Calculated properties

formula; space group; system; theory; remark; result
gas-phase reaction SiMe3(vinyl) → SiHMe3 + C2H2; -; -; ωB97M(2)//PBE0-D3(BJ); not checked against measurements; ΔH_rxn at 298 K 176.7 kJ/mol
clean (110) surface of molybdenum; -; adsorbed atomic Cl, 0.89 nm⁻² coverage; r2SCAN on r2SCAN+rVV10 geometries; -; WF after adsorption 4.57 eV
thermal ALD of TiSi2 on Si-terminated C54-TiSi2(111) from Ti(N(CH3)2)2Cl2, then SiHCl3, then H2; -; doses: 10 Pa for 2 s then 100 Pa for 10 s then 100 Pa for 10 s, with 5 s purges; a mean-field microkinetic model on optB88-vdW//rev-vdW-DF2 (worse than guessing on published processes); "this model missed its lab check; growth from the precursor alone may be false; the model has no sink for the precursor's carbon, so any that stays limits growth; saturation is unsure, as dense layers rebuild the surface; no growth of TiSi2, with solid C favoured; that may be false, as this functional puts deposition too far uphill; not yet steady"; "net Si deposition per ALD cycle at 100 °C -0.052 atoms/nm²; net Ti deposition per ALD cycle at 100 °C 0.00 atoms/nm²"
rutile-phase TiO2 containing 1 Ca in place of Ti and 1 vacant O site per 8 formula units; -; space group Cm, lowest-energy configuration sampled, fully relaxed at zero pressure, a ≤ b in the parent rutile frame; PBEsol; the same calculation in PBEsol on the r2SCAN+rVV10 structure missed its lab check; "ion-clamped dielectric constant in the a direction 5.39; bb component of the electronic dielectric tensor 5.39; optical-frequency dielectric constant for E ∥ c 6.02"
Hf(NEtMe)4 adsorbed on bare α-MoO3(010); -; coverage 0.77 per nm², intact; r2SCAN+rVV10; the gap nearly closes, so it's sensitive to the cell and method; "shortest Hf_ads–O_surf bond distance 2.25 Å; largest Δr(Hf–N) upon adsorption 0.114 Å; largest Δr(C–H) upon adsorption -0.014 Å; largest Δr(C–N) upon adsorption 0.012 Å"
gaseous CrOF; -; name: fluorooxochromium; ωB97M-V without VV10//ωB97X-D3(BJ); not checked against measurements; mean static electronic polarizability ⟨α⟩ 5.38 Å3
α-quartz silica; No. 154; boron-sodium pair (B_Si–Na_i), q = +1, point group C1; RPBE at r2SCAN's lattice; -; ⟨d(B–O)⟩ over 3 O neighbors of the defect B 1.380 Å
bilayer of a-ZrO2 on top of a-Al2O3; -; "O atom (bonded to 3 Zr at 2.09 to 2.20 Å; 3.2 Å from the defect's centre; 2.5 Å into the amorphous ZrO2 from the interface) at an O vacancy (charge +2; 0.3 Å into the amorphous Al2O3 from the interface) in a stack"; PBEsol ΔSCF on HSE06 geometries; "atoms' shifts narrowly missed their lab check; one small model of the interface; includes a wider rearrangement of the stack; atoms move off their sites; the defect has rebonded away from its first site; not converged with the cell's size"; "E_B(O 1s, with defect) − E_B(O 1s, same atom without defect) 0.81 eV; O 1s core-level shift in the initial-state approximation, with respect to the same atom in the absence of the defect 0.85 eV"
gas-phase reaction SeF2 + NH3 → SeF(NH2) + HF; -; -; PBE0-D3(BJ); not checked against measurements; "ΔH_rxn at 298 K -57.2 kJ/mol; reaction entropy change at 298 K, 1 bar -7 J/(mol K)"
SF4 adsorption on Si(100)-2×1 with a single H on each atom of every dimer; -; not dissociated, surface concentration 0.85E14 cm-2; r2SCAN+rVV10; "not checked against measurements; at best metastable, as a reacted form is lower in r2SCAN+rVV10"; electronic adsorption energy ΔE_ads, exothermic negative -0.29 eV
3C-SiC; F-43m; vacancy of C next to a vacancy of Si, 3C polytype, charge -1, spin 1/2, about Cs symmetry, nucleus: Si with 4 C at 1.88 to 1.89 Å, 4.62 Å from the atom with the most spin; HSE06; -; "atomic spin population (Voronoi partitioning) 0.005 electrons; l = 0 projected spin population in the atom's PAW sphere 0.001 electrons; site-projected net spin of p character (PAW sphere) 0.002 electrons; d-projected spin magnetization within the atom's PAW sphere 0.001 electrons"
SiMe2Cl2 adsorbed on bare Ru(0001); -; coverage 0.99 per nm², reacted: split into SiC2H6Cl (on Ru) and Cl (on Ru), 1 Si-Cl bond opened; rev-vdW-DF2; "the same calculation in r2SCAN+rVV10 missed its lab check; other products may be lower"; reactive chemisorption energy, gas-phase reference (negative = exothermic) -2.43 eV
w-AlN(0001) capacitor (Pt(110) electrodes, shorted, V = 0); -; 8 cation layers, fcc platinum pseudomorphic to the film, single ferroelectric domain, abrupt junctions; RPBE on r2SCAN+rVV10 geometries; "not checked against measurements; an electrode reconstructed"; out-of-plane internal field E_int in the film (positive if parallel to the polarization) -0.8 MV/cm
zincblende indium phosphide; -; phosphorus-site oxygen (O_P), uncharged, spin moment 1 μ_B per defect, 1e20 defects per cm³; r2SCAN + T-matrix and Boltzmann transport; "this method missed its lab check; leaves out scattering by the defect's spin or reorientation"; "lattice thermal conductivity reduction at 300 K 35 %; defect-induced thermal resistivity at 300 K 8.3 m K/kW"
bare cobalt(0001); -; "reaction Ru(EtCp)2 → C14H17Ru* + H* (by C-H scission; Ru(EtCp)2 = bis(ethylcyclopentadienyl)ruthenium) at a full inhibitor layer of acetic acid (bound by AcOH → C2H3O2* + ½ H2; 6.8 per nm²), less one molecule per cell,, 1.47 nm² of surface per supercell"; rev-vdW-DF2//r2SCAN+rVV10; not checked against measurements; "transition-state energy relative to the separated reactants 0.70 eV; activation barrier from the adsorbed state 1.55 eV; ΔE‡ shift of the TS level by the inhibitor (inhibited − uninhibited, best site on each) 1.08 eV; reaction energy to the adsorbed products, relative to the separated reactants 0.50 eV"
surface decomposition of SiICH₃* to SiCH₃* + I* on the Si termination of NbSi₂(101̄2); -; -; harmonic transition-state theory on rev-vdW-DF2; this method missed its lab check on barriers; "log10 of the forward rate constant in s⁻¹ at 200 °C 12.5; log10 of the forward rate constant in s⁻¹ at 300 °C 12.5; log10 of the forward rate constant in s⁻¹ at 400 °C 12.5; 300 °C reverse rate constant per site at unit coverages, log10(k/s⁻¹) 4.1"
BN; F-43m; C on N's site, in its lowest form at each charge; HSE06; not checked against measurements; "ε(0/-1) − E_VBM at ΔV/V = -1.5% (hydrostatic) 0.992 eV; ε(0/-1) − E_VBM at ΔV/V = +1.5% (hydrostatic) 0.994 eV; thermodynamic transition level 0/-1 above the valence band edge for -2% biaxial strain on (001), in the most stable defect orientation 0.954 eV; thermodynamic transition level 0/-1 above the valence band edge for +2% biaxial strain on (001), in the most stable defect orientation 0.849 eV; Fermi level above E_V at which the stable charge state changes between 0 and -1, for the lowest-energy defect orientation at -1% strain under uniaxial stress along [110] 0.964 eV; Fermi level above E_V at which the stable charge state changes between 0 and -1, for the lowest-energy defect orientation at +1% strain under uniaxial stress along [110] 0.957 eV"
reaction Ni(dmap)* + H* → Ni* + Hdmap* on Si-terminated NiSi2(111); -; Hdmap: 1-dimethylamino-2-propanol, dmap: 1-dimethylamino-2-propoxide; harmonic transition-state theory on r2SCAN+rVV10//rev-vdW-DF2; "the same calculation in rev-vdW-DF2 missed its lab check on barriers; the saddle is only one stage's, and another may be higher; DFT didn't follow the whole path"; "log10(k_f/s⁻¹) at 200 °C, per site at unit coverages -10.2; log10(k_f/s⁻¹) at 300 °C, per site at unit coverages -5.8; log10(k_f/s⁻¹) at 400 °C, per site at unit coverages -2.7; 300 °C reverse rate constant per site at unit coverages, log10(k/s⁻¹) 6.7"
amorphous indium gallium zinc oxide with an atomic ratio of In:Ga:Zn = 4:1:1; -; "H atom (neighbours Ga at 1.79 Å (which has 4 O), In at 1.84 Å (5 O); nearest O at 2.47 and 2.49 Å) at an O vacancy holding one H (charge 0; as H on metal; the missing O was bonded to 1 In and 2 Ga; nearest metals In at 1.9 Å, Zn at 2.0 Å, In at 2.4 Å, In at 2.5 Å and Ga at 3.4 Å)"; HSE06 on r2SCAN geometries; "a learned potential made the glass; the structure isn't a minimum in HSE06; this form is never the stable one in HSE06"; site-projected s spin magnetisation (PAW sphere) 0.002 electrons
Al2La; Fd-3m; interstitial O; r2SCAN; not checked against measurements; "formation energy relative to the most stable O site in the extreme Al-rich limit, where a native defect has zero formation energy 0.00 eV; formation energy relative to the most stable O site in the extreme La-rich limit, where a native defect has zero formation energy 0.00 eV; defect formation energy relative to the lowest-energy O site, with chemical potentials halfway between their extremes 0.00 eV"
tetragonal tungsten disilicide; No. 139; -; RPBE; not checked against measurements; "S_F, summed over both spins 6.24 Å⁻²; mean Fermi velocity v_F 7.23 ×10⁵ m/s; Fermi-level DOS per atom 0.0757 states/(eV atom)"
hexagonal zirconium diboride; No. 191; interstitial ruthenium diffusion; r2SCAN; -; "Ru magnetic moment in the lowest-energy configuration 0.0 μB; ΔV_rel (ground state) 28.3 Å3; d_min(Ru-B) in the lowest-energy configuration 2.03 Å; d_min(Ru-Zr) in the lowest-energy configuration 2.63 Å"
reaction TiCpCl3* + SiCl3* → TiCpCl2* + SiCl4* on Si-terminated TiSi(210) (axes b < c < a); -; -; r2SCAN+rVV10//rev-vdW-DF2; this method puts whole depositions too far uphill; reaction energy with each species adsorbed separately 1.06 eV
amorphous InGaZnO4; -; "Ga atom (with a share of the trapped electrons; neighbours O at 1.88, 1.91 and 2.15 Å; nearest metal Zn at 2.43 Å; 2.56 Å from the defect) at interstitial H (charge -1; as a hydroxyl; nearest metals In at 2.5 Å, Ga at 2.6 Å, Ga at 2.7 Å, In at 2.8 Å and Ga at 2.9 Å)"; LAK ΔSCF on r2SCAN geometries; "not checked against measurements; a learned potential made the glass; metals trap two of the electrons, and in HSE06 such forms are almost never as stable as charge +1; without the cell's charged background, about 0.2 eV higher per unit of positive charge"; E_B(Ga 2p) − ⟨E_B(Ga 2p, defect-free film)⟩ -0.14 eV